Calculated properties

According to DFT (r2SCAN), CePd2Ga3 (P6/mmm, hexagonal) has a formation energy of -0.8 eV per atom. At the DFT (r2SCAN) level, the (112) surface of Li2CaAg (Pnna) shows a surface energy of 0.6 J/m².